Simulation summary

Within HSE, hexagonal Al₃OsHf₂ (No. 194) is found to have a volume of 17 Å³/atom.
Sn9Si7 (P3m1) was studied in GFN1-xTB (tight binding), where its volume equals 28 Å³/atom.